Computed values

Calculations on initially bare Ru(0001), after adsorbing 23.8 O per nm² (0.76 nm² cell) with r2SCAN+rVV10 (remark: a rebuilt layer, which a real surface needn't reach; from a provisional projection; r2SCAN+rVV10's magnetism here may be an artefact) yield a mean ICOHP in the starting surface of the ruthenium–ruthenium back bonds that remain intact, surface Ru subsequently bonded to 3 added O of -1.57 eV and a ⟨ICOHP⟩ of intact Ru–Ru backbonds, after modification, surface Ru with 3 added O of -1.26 eV.